DFT results

We ran r2SCAN on HSE06 geometries on a Be–B defect pair (Be_{Si}–B_{C}) in 4H-CSi (P6₃mc) (4H polytype, charge -2, spin 1/2, on the hexagonal site of Si and the quasi-cubic site of C, about Cs symmetry, nucleus: C with 3 Si at 1.84 to 1.85 Å and 1 Be at 1.85 Å, 3.11 Å from the atom with the most spin, mean of 2 alike) (remark: in a test radical the isotropic part was over 25% off the all-electron value) and found that its A_iso(¹³C) is 19.1 MHz and its dipolar part of the ¹³C hyperfine interaction, (A∥ − A_iso)/2 is 4.13 MHz. We ran HSE06 on a substitutional Ag atom in cubic diamond (C) (charge -1, spin 1, about C3v symmetry, nucleus: C with 4 C at 1.50 to 1.57 Å, 2.56 Å from the atom with the most spin, mean of 6 alike) and found that its A_iso(¹³C) is -7.57 MHz, its dipolar part of the ¹³C hyperfine interaction, (A∥ − A_iso)/2 is 0.56 MHz, its integrated spin magnetization in the atom's Voronoi volume is 0.005 electrons, its integrated s spin density inside the atomic PAW sphere is -0.002 electrons and its net p-electron spin within the atom's projector augmented-wave sphere is -0.009 electrons. We ran HSE06 on a Nb–C defect pair (Nb_{Hf}–C_{O}) in m-HfO₂ (charge -2, spin 1/2, on the O site with 4 Hf at a mean 2.20 Å, about C1 symmetry, nucleus: C with 1 Nb at 1.99 Å and 3 Hf at 2.15 to 2.20 Å, part of the defect, 1.99 Å from the atom with the most spin) and found that its A_iso(¹³C) is -13.1 MHz, its dipolar part of the ¹³C hyperfine interaction, (A∥ − A_iso)/2 is -2.99 MHz, its integrated spin magnetization in the atom's Voronoi volume is 0.000 electrons, its integrated s spin density inside the atomic PAW sphere is -0.002 electrons and its net p-electron spin within the atom's projector augmented-wave sphere is -0.011 electrons.